{"compound": "Al₂In₂N₃Sb", "space_group": "#6", "system": "biaxial ε∥ = +3%, (100) plane", "method": "PBEsol", "remark": "without LO-TO splitting", "highest zone-center phonon frequency [cm-1]": 681}
{"compound": "Pd₅CdAs", "space_group": "#123", "method": "MACE-MPA-0 (machine-learned potential)", "remark": "without LO-TO splitting", "highest zone-center phonon frequency [cm-1]": 208}
{"compound": "AlZr₂", "space_group": "#194", "system": "in the Ti₂Al lattice", "method": "HSE06", "lowest optical phonon at the zone centre (negative if imaginary) [cm⁻¹]": 124.5}
{"compound": "CdCaGe", "space_group": "#129", "system": "in the CaMgGe lattice", "method": "TPSS", "density of states within about 0.2 eV of the Fermi level [states/eV per atom]": 0.207}
{"compound": "GaSc₃N₄", "space_group": "#12", "method": "r²SCAN", "mean distance from the Ga site to its 6 nearest neighbours [Å]": 2.197}
{"compound": "Rb₂SCl₆", "space_group": "#225", "system": "[111] axis strained uniaxially by -0.5%", "method": "HSE06", "calculated band gap [eV]": 2.85}
{"compound": "PtAgNaF₆", "space_group": "#149", "method": "rev-vdW-DF2", "formation energy [eV/atom]": -1.67}
{"compound": "HfLu₂O₅", "space_group": "#15", "method": "SevenNet-l3i5 (machine-learned potential)", "formation energy [eV/atom]": -3.62}
{"compound": "Al₂CdZn₂Se₆", "space_group": "#1", "method": "r2SCAN+D4", "mean electron effective mass [m_e]": 0.17}
{"compound": "YHfPt4Si2", "space_group": "P-6m2", "method": "PBEsol", "lowest optical phonon at the zone centre (negative if imaginary) [cm⁻¹]": 70.40, "resistivity from phonons at 300 K (in the basal plane) [μΩ cm]": 8.303, "resistivity from phonons at 300 K (along c) [μΩ cm]": 101.9, "electron-phonon coupling constant λ": 0.161, "electrons' mean free path at 300 K [nm]": 23.16}
{"compound": "SrLiAs", "space_group": "P-6m2", "method": "MVS", "mean electron effective mass [m_e]": 0.78}
{"compound": "Y₂OH₄", "space_group": "#166", "method": "r²SCAN", "remark": "without LO-TO splitting", "highest zone-center phonon frequency [cm-1]": 1492}